Calculated properties

crystal & system & method & remark & result \\
\hline
a-In–Ga–Zn–O with cation ratio In:Ga:Zn = 5:1:6 & nearest metal to an H on metal at an O vacancy holding two H (charge 0) & HSE06 ΔSCF on r²SCAN geometries & not checked against measurements; a learned potential made the glass; most sites include a lasting rearrangement of the glass & core-level In 3d binding-energy shift (relative to its element's mean in the defect-free film, mean over 4 sites where that is In) -0.01 eV; core-level In 3d binding-energy shift (relative to its element's mean in the defect-free film, lowest of 4 sites where that is In) -0.19 eV; core-level In 3d binding-energy shift (relative to its element's mean in the defect-free film, highest of 4 sites where that is In) 0.13 eV; scatter (1σ) of the core-level In 3d binding-energy shift (over 4 sites where that is In) 0.14 eV \\
a-In–Ga–Zn–O with cation ratio In:Ga:Zn = 2:3:1 & nearest metal to an H on metal at an O vacancy holding one H (charge -1; with two electrons trapped on metals) & r²SCAN ΔSCF & not checked against measurements; a learned potential made the glass; without the cell's charged background, about 0.2 eV higher per unit of positive charge; most sites are probably less stable than at charge +1 & core-level In 3d binding-energy shift (relative to its element's mean in the defect-free film, mean over 5 sites where that is In) -0.08 eV; core-level In 3d binding-energy shift (relative to its element's mean in the defect-free film, lowest of 5 sites where that is In) -0.46 eV; core-level In 3d binding-energy shift (relative to its element's mean in the defect-free film, highest of 5 sites where that is In) 0.28 eV \\
amorphous HfO2 on amorphous In2O3 & In atom (bonded to 5 O at 2.07 to 2.43 Å; 2.5 Å from the defect's centre; 3.1 Å into the amorphous In2O3 from the interface) at an O vacancy (charge +2; 1.3 Å into the amorphous In2O3 from the interface) in a stack & HSE06 ΔSCF & atoms' shifts narrowly missed their lab check; one small model of the interface; includes a wider rearrangement of the stack & core-level In 3d binding-energy shift (relative to the mean line inside the amorphous In2O3 without the defect) 0.58 eV \\
a-In–Ga–Zn–O with cation ratio In:Ga:Zn = 2:1:3 & In atom (with a share of the trapped electrons; neighbours O at 2.05, 2.20, 2.39 and 2.41 Å; nearest metal In at 2.88 Å; 1.31 Å from the defect) at an O vacancy (charge 0; the missing O was bonded to 2 In and 2 Zn; nearest metals In at 1.3 Å, Zn at 2.1 Å, In at 2.4 Å, Zn at 3.1 Å and Zn at 3.1 Å) & LAK ΔSCF on r²SCAN geometries & not checked against measurements; a learned potential made the glass & core-level In 3d binding-energy shift (relative to its element's mean in the defect-free film) -0.29 eV \\
a-In–Ga–Zn–O with cation ratio In:Ga:Zn = 1:3:6 & In atom (neighbours O at 2.10, 2.20, 2.25 and 2.27 Å; H at 1.78 Å; nearest metal Zn at 2.95 Å; 1.78 Å from the defect) at an O vacancy holding one H (charge -1; as H on metal; the missing O was bonded to 1 In, 1 Ga and 2 Zn; nearest metals Zn at 1.5 Å, Ga at 1.7 Å, Zn at 2.0 Å, In at 2.6 Å and Ga at 3.5 Å) & HSE06 ΔSCF on r²SCAN geometries & not checked against measurements; a learned potential made the glass; metals trap two of the electrons, and in HSE06 such forms are almost never as stable as charge +1; without the cell's charged background, about 0.2 eV higher per unit of positive charge & core-level In 3d binding-energy shift (relative to its element's mean in the defect-free film) -0.18 eV \\
a-In–Ga–Zn–O with cation ratio In:Ga:Zn = 3:2:1 & In atom (with a share of the trapped electrons; neighbours O at 2.11, 2.12, 2.21, 2.48 and 2.48 Å; nearest metal In at 3.02 Å; 4.49 Å from the defect) at an O vacancy holding one H (charge -1; as H on metal; the missing O was bonded to 2 In, 1 Ga and 1 Zn; nearest metals Zn at 1.8 Å, Ga at 2.0 Å, In at 2.2 Å, In at 2.6 Å and In at 3.3 Å) & HSE06 ΔSCF on r²SCAN geometries & not checked against measurements; a learned potential made the glass; it may ionize in a larger cell; metals trap two of the electrons, and in HSE06 such forms are almost never as stable as charge +1; includes a lasting rearrangement of the glass; without the cell's charged background, about 0.2 eV higher per unit of positive charge & core-level In 3d binding-energy shift (relative to its element's mean in the defect-free film) -0.60 eV \\
a-In-Ga-O (cation ratio In:Ga = 1:1) & In atom (neighbours O at 2.04, 2.14, 2.17 and 2.51 Å; H at 1.73 Å; nearest metal Ga at 3.22 Å; 1.73 Å from the defect) at an O vacancy holding two H (charge 0; as two H on metals; the missing O was bonded to 2 In and 1 Ga; nearest metals Ga at 1.7 Å, In at 2.2 Å, In at 2.2 Å, In at 3.6 Å and Ga at 3.7 Å) & r²SCAN ΔSCF & not checked against measurements; a learned potential made the glass & core-level In 3d binding-energy shift (relative to its element's mean in the defect-free film) -0.01 eV \\
a-In-Zn-O (cation ratio In:Zn = 5:1) & In atom (neighbours O at 2.10, 2.12, 2.16, 2.17, 2.18 and 2.37 Å; nearest metal Zn at 3.14 Å), pristine, quenched model 6 & r²SCAN ΔSCF & not checked against measurements; a learned potential made the glass & core-level In 3d binding-energy shift (relative to its element's mean in the defect-free film) -0.39 eV \\
a-In-Ga-O (cation ratio In:Ga = 1:5) & In atom (neighbours O at 2.08, 2.10, 2.18 and 2.20 Å; H at 1.76 Å; nearest metal Ga at 2.98 Å; 1.76 Å from the defect) at interstitial H (charge -1; as H on metal; nearest metals In at 1.8 Å, Ga at 2.5 Å, Ga at 2.7 Å, Ga at 2.9 Å and Ga at 3.0 Å) & r²SCAN ΔSCF & not checked against measurements; a learned potential made the glass; usually not the lowest form at this charge; without the cell's charged background, about 0.2 eV higher per unit of positive charge & core-level In 3d binding-energy shift (relative to its element's mean in the defect-free film) -0.60 eV \\
a-In–Ga–Zn–O with cation ratio In:Ga:Zn = 4:2:3 & metal with a share of the trapped electrons at an O vacancy holding one H (charge -1; with two electrons trapped on metals) & HSE06 ΔSCF on r²SCAN geometries & not checked against measurements; a learned potential made the glass; without the cell's charged background, about 0.2 eV higher per unit of positive charge; most sites may ionize in a larger cell; some sites include a lasting rearrangement of the glass; most sites are probably less stable than at charge +1 & core-level In 3d binding-energy shift (relative to its element's mean in the defect-free film, mean over the 9 sites where it's bonded to 3 O) -0.46 eV; core-level In 3d binding-energy shift (relative to its element's mean in the defect-free film, mean over the 10 sites where it's bonded to 4 O) -0.46 eV; core-level In 3d binding-energy shift (relative to its element's mean in the defect-free film, mean over the 5 sites where it's bonded to 5 O) -0.61 eV \\
a-In–Ga–Zn–O with cation ratio In:Ga:Zn = 1:4:1 & metal with a share of the trapped electrons at an O vacancy (charge 0) & r²SCAN ΔSCF & not checked against measurements; a learned potential made the glass; some sites may ionize in a larger cell; some sites include a lasting rearrangement of the glass & core-level In 3d binding-energy shift (relative to its element's mean in the defect-free film, mean over 10 sites where that is In) -0.29 eV; core-level In 3d binding-energy shift (relative to its element's mean in the defect-free film, lowest of 10 sites where that is In) -1.21 eV; core-level In 3d binding-energy shift (relative to its element's mean in the defect-free film, highest of 10 sites where that is In) 0.13 eV; scatter (1σ) of the core-level In 3d binding-energy shift (over 10 sites where that is In) 0.40 eV \\
bilayer of a-Al$_{2}$O$_{3}$ on top of a-InGa$_{3}$Zn$_{2}$O$_{8}$ & In atom (bonded to 7 O at 2.19 to 2.47 Å; bonded to the added O; 5.4 Å into the amorphous InGa3Zn2O8 from the other interface) at interstitial O (charge -2; 6.5 Å into the amorphous InGa3Zn2O8 from the interface) in a stack & HSE06 ΔSCF & atoms' shifts narrowly missed their lab check; one small model of the interface; includes a wider rearrangement of the stack; atoms move off their sites & core-level In 3d binding-energy shift (relative to the mean line inside the amorphous InGa3Zn2O8 without the defect) -0.35 eV \\